Within r2SCAN+rVV10, Cl substituting for S (site 1 of 2) in Ge4SSe3 (Pm) (1 in 4) is found to have a substitution energy of 0.5 eV.
A Cr dopant on a Mn site (7-fold site) in MnSe (#25) (1 in 12) was studied in HSE (remark: doubtful: it includes the strain energy of another functional's geometry), where its substitution energy equals 0.4 eV.
A Ge dopant on a Si site in SrPdAuSi2 (#119) (1 in 10) was studied in vdW-DF2, where its substitution energy equals -0.2 eV.
Hf substituting for Ti (site 2 of 2) in TiTaRu2 (Cmmm) (1 in 6) was studied in HSE (remark: doubtful: it includes the strain energy of another functional's geometry), where its substitution energy equals 0.3 eV.
Within HSE, a Zr dopant on a Bi site in CaBi2O4 (#12) (1 in 8) (remark: doubtful: it includes the strain energy of another functional's geometry) is found to have a substitution energy of -4.7 eV.
Within rVV10, a Rh dopant on a W site in 2H-WSe2 (#194) (1 in 8) is found to have a substitution energy of 2.0 eV.
A Hg dopant on an Al site (site 1 of 2) in GaAl3As4 (#121) (1 in 12) was studied in HSE (remark: doubtful: it includes the strain energy of another functional's geometry), where its substitution energy equals 2.3 eV.
A Co dopant on a Mn site (site 1 of 2) in Mn2FeNi (#119) (1 in 16) was studied in GGA-PBEsol (remark: doubtful: it relaxed to a cell whose proportions differ from the given one's by over 8%), where its substitution energy equals 0.1 eV.
Pb substituting for Bi in LuBi2O4At (P4/mmm) (1 in 8) was studied in r2SCAN+rVV10 (remark: doubtful: it includes the strain energy of another functional's geometry), where its substitution energy equals 0.6 eV.
A Ta dopant on a Ti site in TiV7 (#166) (1 in 4) was studied in GGA-PBEsol, where its substitution energy equals -0.1 eV.
A W dopant on an Al site (6-fold site) in delta-Pd2Al3 (#164) (1 in 18) was studied in SevenNet-l3i5 (machine-learned potential), where its substitution energy equals 3.1 eV.
Within PET-OMAD-S (machine-learned potential), a Zn dopant on an Al site (next to 2 Ir and 6 Rh) in IrRh5Al6 (#12) (1 in 18) is found to have a substitution energy of 1.0 eV.
Cd substituting for Ta in Ta2Co (I4/mcm) (1 in 16) was studied in GGA-PBEsol, where its substitution energy equals 1.5 eV.
Co substituting for Al (site 3 of 3) in FeAl6 (Cmcm) (1 in 24) was studied in GGA-PBEsol, where its substitution energy equals 0.1 eV.
A Bi dopant on a Nb site (site 1 of 3) in Nb6CN5 (#187) (1 in 24) was studied in GGA-PBEsol, where its substitution energy equals 6.4 eV.
P substituting for O in alpha-PbO2 (Pbcn) (1 in 16) was studied in DFT-LDA, where its substitution energy equals 2.6 eV.
A Sr dopant on a Ba site (14-fold site) in Ba2Mg3Si4 (#2) (1 in 8) was studied in r²SCAN, where its substitution energy equals 0.2 eV.
Within GGA-PBEsol, a Cd dopant on a Ta site in orthorhombic LaTaO4 (1 in 4) is found to have a substitution energy of 11.9 eV.
Within rMS-RPBEl, a Cd dopant on a Mo site in MoO3-II (1 in 8) (remark: doubtful: it includes the strain energy of another functional's geometry) is found to have a substitution energy of 9.9 eV.
A Sr dopant on a Ba site in SrSi2-type BaSi2 (1 in 8) was studied in SCAN (remark: doubtful: it includes the strain energy of another functional's geometry), where its substitution energy equals 0.1 eV.
Within HSE, Ti substituting for Bi in BiInO3 (R3c) (1 in 8) is found to have a substitution energy of -3.7 eV.
A Pb dopant on a Sb site (next to 4 Se and 2 Te) in Bi4Sb2Se4Te5 (#1) (1 in 4) was studied in DFT-LDA (remark: doubtful: it includes the strain energy of another functional's geometry), where its substitution energy equals -0.3 eV.
Within r²SCAN, a Lu dopant on a Nb site in A15 Nb3Ir (1 in 24) (remark: doubtful) is found to have a substitution energy of 0.7 eV.
A Sn dopant on a Bi site (site 1 of 3) in La6SbBi5 (#12) (1 in 15) was studied in DFT-LDA (remark: doubtful: it includes the strain energy of another functional's geometry), where its substitution energy equals 1.1 eV.